Computed values

According to r2SCAN+SOC, Al3Pt5 [Cmmm, no. 65] has a N(E) within ~0.2 eV of EF of 0.306 states/eV per atom.